Simulation summary

- CaTa2O4 (Cmcm), (111) surface: r2SCAN ionization potential 3.4 eV
- MgZn5Ga3Sb3N12 (Pc): r2SCAN+rVV10 calculated band gap 1.3 eV
- Au2AsP2 (C2/m), (001) surface: r2SCAN work function 4.8 eV
- Au2Ti4N3 (P-3m1), (0001) surface: r2SCAN surface energy 1.0 J/m²
- Zr5CTe3 (Pnma): r2SCAN shear modulus 33 GPa, Young's modulus 82 GPa
- ZnBeSe2 (Pmn21): HSEsol volume 19 Å³ per atom
- IrPO4 (Cmcm), (221) surface: r2SCAN surface energy 1.6 J/m²
- AgCu2TaSe4 (P-42m): r2SCAN shear modulus 7 GPa, Young's modulus 20 GPa